Formula & Case & Method & Remark & Result \\
\hline
amorphous GaZnO_x (Ga/Zn = 1/1) & Ga atom (neighbours O at 1.83, 1.84, 1.86 and 1.91 Å; nearest metal Zn at 3.05 Å; 2.6 Å from the defect) at interstitial H (charge 0; as H on metal; nearest metals Zn at 1.8 Å, Ga at 2.6 Å, Ga at 2.7 Å, Ga at 2.8 Å and Ga at 2.9 Å) & HSE06 on r2SCAN geometries & a learned potential made the glass; this form is never the stable one in HSE06 & s-orbital spin population in the atom's PAW sphere -0.002 electrons; p-orbital spin population in the atom's PAW sphere -0.003 electrons; d component of the site-projected spin magnetisation (PAW sphere) -0.001 electrons \\
amorphous InZnO_x (In/Zn = 1/1) & In atom (neighbours O at 2.03, 2.12, 2.12, 2.35, 2.38 and 2.54 Å; nearest metal Zn at 3.15 Å; 4.85 Å from the defect) at an O vacancy (charge +1; the missing O was bonded to 4 In; nearest metals In at 1.9 Å, In at 2.2 Å, In at 2.7 Å, In at 2.7 Å and Zn at 3.1 Å) & HSE06 on r2SCAN geometries & a learned potential made the glass; it may ionize in a larger cell; this form is never the stable one in HSE06 & s-orbital spin population in the atom's PAW sphere 0.003 electrons; p-orbital spin population in the atom's PAW sphere 0.001 electrons; d component of the site-projected spin magnetisation (PAW sphere) 0.000 electrons \\
amorphous InZnO_x (In/Zn = 1/5) & Zn atom (neighbours O at 1.92, 1.93, 1.99 and 2.00 Å; H at 2.12 Å; nearest metal Zn at 2.69 Å; 2.12 Å from the defect) at interstitial H (charge 0; as H on metal; nearest metals Zn at 1.7 Å, Zn at 1.8 Å, Zn at 2.1 Å, Zn at 3.0 Å and Zn at 3.1 Å) & r2SCAN meta-GGA & a learned potential made the glass; the structure isn't a minimum in HSE06; this form is never the stable one in HSE06 & s-orbital spin population in the atom's PAW sphere -0.005 electrons; p-orbital spin population in the atom's PAW sphere -0.005 electrons; d component of the site-projected spin magnetisation (PAW sphere) 0.031 electrons \\
a-InGaZnO (In:Ga:Zn = 1:4:1) & Ga atom (neighbours O at 1.83, 1.86, 1.88 and 1.90 Å; nearest metal Zn at 2.84 Å; 4.01 Å from the defect) at an O vacancy (charge +1; the missing O was bonded to 3 Ga; nearest metals Ga at 1.6 Å, Ga at 1.8 Å, Ga at 2.4 Å, Ga at 3.6 Å and Ga at 3.7 Å) & r2SCAN meta-GGA & a learned potential made the glass; this form is never the stable one in HSE06 & s-orbital spin population in the atom's PAW sphere 0.003 electrons; p-orbital spin population in the atom's PAW sphere 0.005 electrons; d component of the site-projected spin magnetisation (PAW sphere) 0.002 electrons \\
reduced-density amorphous InGaZnO$_4$ (ρ = 4.75 g cm⁻³) & In atom (neighbours O at 2.01, 2.05, 2.10, 2.14 and 2.49 Å; nearest metal Zn at 2.91 Å; 2.79 Å from the defect) at interstitial H (charge 0; as H on metal; nearest metals In at 2.3 Å, In at 2.5 Å, In at 2.6 Å, Ga at 2.7 Å and In at 2.8 Å) & r2SCAN meta-GGA & a learned potential made the glass; the structure isn't a minimum in HSE06; this form is never the stable one in HSE06 & s-orbital spin population in the atom's PAW sphere -0.002 electrons; p-orbital spin population in the atom's PAW sphere -0.002 electrons; d component of the site-projected spin magnetisation (PAW sphere) -0.001 electrons \\
amorphous GaZnO_x (Ga/Zn = 1/5) & Ga atom (neighbours O at 1.79, 1.83 and 1.93 Å; nearest metal Zn at 2.82 Å; 1.78 Å from the defect) with the most spin in its sphere at an O vacancy (charge +1; the missing O was bonded to 1 Ga and 2 Zn; nearest metals Ga at 1.8 Å, Zn at 1.8 Å, Zn at 1.8 Å, Zn at 3.1 Å and Zn at 3.4 Å) & r2SCAN meta-GGA & a learned potential made the glass; this form is never the stable one in HSE06 & s-orbital spin population in the atom's PAW sphere 0.052 electrons; p-orbital spin population in the atom's PAW sphere 0.065 electrons; d component of the site-projected spin magnetisation (PAW sphere) 0.013 electrons \\
a-Ga$_2$O$_3$ & Ga atom (neighbours O at 1.87, 1.89, 1.92, 1.94 and 2.06 Å; nearest metal Ga at 2.89 Å; 4.52 Å from the defect) at an O vacancy (charge +1; the missing O was bonded to 2 Ga; nearest metals Ga at 1.9 Å, Ga at 2.9 Å, Ga at 3.1 Å, Ga at 3.4 Å and Ga at 3.5 Å) & HSE06 on r2SCAN geometries & a learned potential made the glass; this form is never the stable one in HSE06 & s-orbital spin population in the atom's PAW sphere 0.002 electrons; p-orbital spin population in the atom's PAW sphere 0.000 electrons; d component of the site-projected spin magnetisation (PAW sphere) 0.001 electrons \\
a-InGaZnO (In:Ga:Zn = 2:1:2) & In atom (neighbours O at 2.09, 2.12, 2.13, 2.21, 2.23 and 2.46 Å; nearest metal Zn at 2.88 Å; 5.36 Å from the defect) at an O vacancy holding one H (charge 0; as H on metal; the missing O was bonded to 2 In and 1 Ga; nearest metals Ga at 1.6 Å, In at 1.8 Å, In at 3.2 Å, Ga at 3.2 Å and Zn at 3.5 Å) & r2SCAN meta-GGA & a learned potential made the glass; this form is never the stable one in HSE06 & s-orbital spin population in the atom's PAW sphere 0.002 electrons; p-orbital spin population in the atom's PAW sphere 0.001 electrons; d component of the site-projected spin magnetisation (PAW sphere) 0.001 electrons \\
a-InGaZnO (In:Ga:Zn = 5:1:6) & In atom (neighbours O at 2.04, 2.10, 2.13, 2.15 and 2.28 Å; nearest metal Zn at 2.91 Å; 2.52 Å from the defect) at interstitial H (charge 0; as H on metal; nearest metals Zn at 1.7 Å, In at 2.5 Å, Zn at 3.1 Å, In at 3.1 Å and In at 3.3 Å) & r2SCAN meta-GGA & a learned potential made the glass; the structure isn't a minimum in HSE06; this form is never the stable one in HSE06 & s-orbital spin population in the atom's PAW sphere -0.003 electrons; p-orbital spin population in the atom's PAW sphere 0.002 electrons; d component of the site-projected spin magnetisation (PAW sphere) 0.005 electrons \\
a-InGaZnO (In:Ga:Zn = 1:3:2) & In atom (neighbours O at 2.06, 2.06, 2.07, 2.23 and 2.38 Å; nearest metal Ga at 3.05 Å; 3.43 Å from the defect) at an O vacancy (charge +1; the missing O was bonded to 1 In, 1 Ga and 1 Zn; nearest metals Ga at 1.7 Å, Zn at 2.0 Å, In at 2.5 Å, Ga at 3.1 Å and In at 3.4 Å) & HSE06 on r2SCAN geometries & a learned potential made the glass; this form is never the stable one in HSE06 & s-orbital spin population in the atom's PAW sphere -0.001 electrons; p-orbital spin population in the atom's PAW sphere -0.002 electrons; d component of the site-projected spin magnetisation (PAW sphere) 0.000 electrons \\
amorphous GaZnO_x (Ga/Zn = 2/1) & Zn atom (neighbours O at 2.07, 2.07, 2.09, 2.11 and 2.22 Å; nearest metal Zn at 2.95 Å; 4.59 Å from the defect) at an O vacancy (charge +1; the missing O was bonded to 3 Ga; nearest metals Ga at 1.9 Å, Ga at 2.1 Å, Ga at 2.4 Å, Ga at 2.8 Å and Zn at 3.1 Å) & LAK on r2SCAN geometries & a learned potential made the glass; this form is never the stable one in HSE06 & s-orbital spin population in the atom's PAW sphere 0.003 electrons; p-orbital spin population in the atom's PAW sphere 0.002 electrons; d component of the site-projected spin magnetisation (PAW sphere) 0.001 electrons \\
amorphous InZnO_x (In/Zn = 5/1) & In atom (neighbours O at 2.15, 2.16, 2.17 and 2.23 Å; nearest metal Zn at 2.95 Å; 1.94 Å from the defect) with the most spin in its sphere at an O vacancy (charge +1; the missing O was bonded to 4 In; nearest metals In at 1.9 Å, In at 2.1 Å, In at 2.4 Å, In at 2.9 Å and In at 3.7 Å) & LAK on r2SCAN geometries & a learned potential made the glass; it may ionize in a larger cell; this form is never the stable one in HSE06 & s-orbital spin population in the atom's PAW sphere 0.107 electrons; p-orbital spin population in the atom's PAW sphere 0.069 electrons; d component of the site-projected spin magnetisation (PAW sphere) 0.003 electrons \\
amorphous In-Ga-Zn oxide (In:Ga:Zn = 1:2:1) & Zn atom (neighbours O at 1.93, 1.93 and 2.08 Å; nearest metal Ga at 2.81 Å; 2.14 Å from the defect) at an O vacancy holding one H (charge 0; as H on metal; the missing O was bonded to 2 Ga and 1 Zn; nearest metals Ga at 1.6 Å, Zn at 2.1 Å, Ga at 2.3 Å, Ga at 3.1 Å and Zn at 3.1 Å) & LAK on r2SCAN geometries & a learned potential made the glass; this form is never the stable one in HSE06 & s-orbital spin population in the atom's PAW sphere 0.050 electrons; p-orbital spin population in the atom's PAW sphere 0.053 electrons; d component of the site-projected spin magnetisation (PAW sphere) 0.011 electrons \\
amorphous InGaO_x (In/Ga = 3/1) & O atom (neighbours Ga at 1.84 Å (which has 3 O), Ga at 1.91 Å (4 O), In at 2.27 Å (6 O); 2.16 Å from the defect) at an O vacancy (charge +1; the missing O was bonded to 1 In and 2 Ga; nearest metals Ga at 1.7 Å, Ga at 2.2 Å, In at 2.2 Å, In at 3.2 Å and Ga at 3.2 Å) & r2SCAN meta-GGA & a learned potential made the glass; this form is never the stable one in HSE06 & s-orbital spin population in the atom's PAW sphere 0.006 electrons; p-orbital spin population in the atom's PAW sphere 0.062 electrons \\
a-InGaZnO (In:Ga:Zn = 3:1:2) & O atom (neighbours Ga at 1.84 Å (which has 4 O), In at 2.08 Å (5 O), In at 2.23 Å (6 O); 3.3 Å from the defect) at an O vacancy holding one H (charge 0; as H on metal; the missing O was bonded to 2 In, 1 Ga and 1 Zn; nearest metals Zn at 1.9 Å, Ga at 2.0 Å, In at 2.1 Å, In at 2.2 Å and Ga at 3.7 Å) & HSE06 on r2SCAN geometries & a learned potential made the glass; it may ionize in a larger cell; this form is never the stable one in HSE06 & s-orbital spin population in the atom's PAW sphere 0.006 electrons; p-orbital spin population in the atom's PAW sphere 0.028 electrons \\
amorphous GaZnO_x (Ga/Zn = 5/1) & Ga atom (neighbours O at 1.82, 1.90, 1.91 and 1.92 Å; nearest metal Ga at 3.04 Å; 1.59 Å from the defect) at an O vacancy (charge +1; the missing O was bonded to 3 Ga; nearest metals Ga at 1.6 Å, Ga at 2.0 Å, Ga at 2.1 Å, Zn at 3.1 Å and Ga at 3.1 Å) & r2SCAN meta-GGA & a learned potential made the glass; this form is never the stable one in HSE06 & s-orbital spin population in the atom's PAW sphere 0.007 electrons; p-orbital spin population in the atom's PAW sphere 0.008 electrons; d component of the site-projected spin magnetisation (PAW sphere) 0.006 electrons \\
amorphous InGaO_x (In/Ga = 1/1) & O atom (neighbours Ga at 2.06 Å (which has 4 O), In at 2.12 Å (6 O), In at 2.27 Å (5 O), In at 2.29 Å (7 O); 3.04 Å from the defect) at an O vacancy (charge +1; the missing O was bonded to 1 In and 2 Ga; nearest metals Ga at 1.7 Å, Ga at 1.8 Å, In at 2.5 Å, In at 3.5 Å and In at 3.8 Å) & LAK on r2SCAN geometries & a learned potential made the glass; this form is never the stable one in HSE06 & s-orbital spin population in the atom's PAW sphere 0.005 electrons; p-orbital spin population in the atom's PAW sphere 0.052 electrons \\
a-InGaZnO (In:Ga:Zn = 1:1:2) & Zn atom (neighbours O at 1.91, 1.94, 1.97 and 2.05 Å; nearest metal Zn at 3.20 Å; 2.34 Å from the defect) at interstitial H (charge 0; as H on metal; nearest metals Zn at 1.7 Å, Ga at 2.0 Å, Zn at 2.3 Å, Ga at 2.5 Å and Ga at 3.4 Å) & HSE06 on r2SCAN geometries & a learned potential made the glass; the structure isn't a minimum in HSE06; this form is never the stable one in HSE06 & s-orbital spin population in the atom's PAW sphere -0.003 electrons; p-orbital spin population in the atom's PAW sphere -0.004 electrons; d component of the site-projected spin magnetisation (PAW sphere) 0.002 electrons \\
a-InGaZnO (In:Ga:Zn = 5:1:3) & In atom (neighbours O at 2.07, 2.13, 2.20, 2.24 and 2.29 Å; H at 1.96 Å; nearest metal Zn at 3.02 Å; 1.96 Å from the defect) at interstitial H (charge 0; as H on metal; nearest metals Zn at 1.8 Å, In at 2.0 Å, In at 2.7 Å, Zn at 2.9 Å and Zn at 3.6 Å) & r2SCAN meta-GGA & a learned potential made the glass; the structure isn't a minimum in HSE06; this form is never the stable one in HSE06 & s-orbital spin population in the atom's PAW sphere -0.002 electrons; p-orbital spin population in the atom's PAW sphere 0.007 electrons; d component of the site-projected spin magnetisation (PAW sphere) 0.018 electrons \\
amorphous InZnO_x (In/Zn = 2/1) & O atom (neighbours Zn at 1.94 Å (which has 4 O), In at 2.14 Å (6 O), In at 2.23 Å (6 O), In at 2.38 Å (4 O); 2.79 Å from the defect) at an O vacancy (charge +1; the missing O was bonded to 3 In; nearest metals In at 1.8 Å, In at 2.3 Å, In at 3.4 Å, In at 3.6 Å and In at 3.7 Å) & LAK on r2SCAN geometries & a learned potential made the glass; it may ionize in a larger cell; this form is never the stable one in HSE06 & s-orbital spin population in the atom's PAW sphere 0.007 electrons; p-orbital spin population in the atom's PAW sphere 0.051 electrons \\
amorphous GaZnO_x (Ga/Zn = 1/2) & O atom (neighbours Ga at 1.95 Å (which has 4 O), Ga at 1.96 Å (3 O), Zn at 1.97 Å (4 O), Zn at 2.15 Å (4 O); 1.69 Å from the defect) at an O vacancy holding one H (charge 0; as H on metal; the missing O was bonded to 3 Ga; nearest metals Ga at 1.7 Å, Ga at 1.9 Å, Ga at 2.1 Å, Zn at 2.6 Å and Zn at 3.4 Å) & r2SCAN meta-GGA & a learned potential made the glass; it may ionize in a larger cell; this form is never the stable one in HSE06 & s-orbital spin population in the atom's PAW sphere 0.008 electrons; p-orbital spin population in the atom's PAW sphere 0.049 electrons \\
amorphous In-Ga oxide (In:Ga = 2:1) & O atom (neighbours Ga at 1.87 Å (which has 3 O), Ga at 2.08 Å (6 O), In at 2.19 Å (5 O), In at 2.39 Å (6 O); 2.68 Å from the defect) at an O vacancy (charge +1; the missing O was bonded to 2 In and 1 Ga; nearest metals Ga at 1.8 Å, In at 2.2 Å, In at 2.6 Å, In at 3.2 Å and In at 3.4 Å) & HSE06 on r2SCAN geometries & a learned potential made the glass; it may ionize in a larger cell; this form is never the stable one in HSE06 & s-orbital spin population in the atom's PAW sphere 0.008 electrons; p-orbital spin population in the atom's PAW sphere 0.042 electrons \\
a-InGaZnO (In:Ga:Zn = 2:1:3) & Zn atom (neighbours O at 1.93, 1.94, 2.11 and 2.17 Å; H at 2.05 Å; nearest metal Zn at 2.87 Å; 2.05 Å from the defect) at interstitial H (charge 0; as H on metal; nearest metals Zn at 1.7 Å, Zn at 1.8 Å, Zn at 2.1 Å, Zn at 3.5 Å and Ga at 3.5 Å) & LAK on r2SCAN geometries & a learned potential made the glass; the structure isn't a minimum in HSE06; this form is never the stable one in HSE06 & s-orbital spin population in the atom's PAW sphere -0.002 electrons; p-orbital spin population in the atom's PAW sphere 0.001 electrons; d component of the site-projected spin magnetisation (PAW sphere) 0.019 electrons \\
a-InGaZnO (In:Ga:Zn = 1:1:4) & Zn atom (neighbours O at 1.93, 2.01 and 2.02 Å; H at 1.68 and 1.99 Å; nearest metal Zn at 2.65 Å; 1.68 Å from the defect) at an O vacancy holding two H (charge +1; as two H on metals; the missing O was bonded to 1 In and 3 Zn; nearest metals Zn at 1.8 Å, Zn at 1.9 Å, Zn at 2.1 Å, In at 2.6 Å and Ga at 3.2 Å) & r2SCAN meta-GGA & a learned potential made the glass; this form is never the stable one in HSE06 & s-orbital spin population in the atom's PAW sphere 0.000 electrons; p-orbital spin population in the atom's PAW sphere 0.010 electrons; d component of the site-projected spin magnetisation (PAW sphere) 0.046 electrons \\
a-InGaZnO (In:Ga:Zn = 4:1:1) & In atom (neighbours O at 2.09, 2.09, 2.11, 2.24, 2.30 and 2.51 Å; nearest metal Zn at 3.23 Å; 2.45 Å from the defect) at interstitial H (charge 0; as H on metal; nearest metals Zn at 1.7 Å, In at 2.5 Å, In at 2.7 Å, Zn at 2.9 Å and In at 3.1 Å) & HSE06 on r2SCAN geometries & a learned potential made the glass; the structure isn't a minimum in HSE06; this form is never the stable one in HSE06 & s-orbital spin population in the atom's PAW sphere -0.004 electrons; p-orbital spin population in the atom's PAW sphere -0.004 electrons; d component of the site-projected spin magnetisation (PAW sphere) 0.001 electrons \\
amorphous In-Ga-Zn oxide (In:Ga:Zn = 1:3:6) & Zn atom (neighbours O at 1.87, 1.96 and 1.98 Å; nearest metal Ga at 3.02 Å; 1.94 Å from the defect) with the most spin in its sphere at an O vacancy (charge +1; the missing O was bonded to 1 In, 2 Ga and 1 Zn; nearest metals Ga at 1.7 Å, Zn at 1.9 Å, In at 2.5 Å, Ga at 2.7 Å and Ga at 3.0 Å) & LAK on r2SCAN geometries & a learned potential made the glass; it may ionize in a larger cell; this form is never the stable one in HSE06 & s-orbital spin population in the atom's PAW sphere 0.053 electrons; p-orbital spin population in the atom's PAW sphere 0.043 electrons; d component of the site-projected spin magnetisation (PAW sphere) 0.002 electrons \\